Calculated properties

The nearest metal to an H on metal at an O vacancy holding one H (charge -1; with two electrons trapped on metals) in amorphous In-Ga-Zn-O (In:Ga:Zn = 1:3:2) was studied in LAK on r2SCAN geometries (remark: such values missed their lab check; a learned potential made the glass; some sites may ionize in a larger cell; some sites include a lasting rearrangement of the glass; most sites are probably less stable than at charge +1), where its size of the quadrupole coupling C_Q of ⁷¹Ga (mean over 15 sites where that is Ga) equals 19.7 MHz, its size of the quadrupole coupling C_Q of ⁷¹Ga (lowest of 15 sites where that is Ga) equals 8.7 MHz, its size of the quadrupole coupling C_Q of ⁷¹Ga (highest of 15 sites where that is Ga) equals 31.9 MHz, its scatter (1σ) of the size of the quadrupole coupling C_Q of ⁷¹Ga (over 15 sites where that is Ga) equals 7.5 MHz, its size of the quadrupole coupling C_Q of ⁷¹Ga (mean over the 11 sites where it's bonded to 3 O and 1 H) equals 21.4 MHz and its size of the quadrupole coupling C_Q of ⁷¹Ga (mean over the 4 sites where it's bonded to 4 O and 1 H) equals 15.1 MHz. A metal with a share of the trapped electrons at an O vacancy (charge 0) in amorphous In-Ga-Zn-O (In:Ga:Zn = 3:1:2) was studied in LAK on r2SCAN geometries (remark: such values missed their lab check; a learned potential made the glass; some sites include a lasting rearrangement of the glass), where its size of the quadrupole coupling C_Q of ⁷¹Ga (mean over 6 sites where that is Ga) equals 15.6 MHz, its size of the quadrupole coupling C_Q of ⁷¹Ga (lowest of 6 sites where that is Ga) equals 11.1 MHz, its size of the quadrupole coupling C_Q of ⁷¹Ga (highest of 6 sites where that is Ga) equals 22.1 MHz and its scatter (1σ) of the size of the quadrupole coupling C_Q of ⁷¹Ga (over 6 sites where that is Ga) equals 5.0 MHz.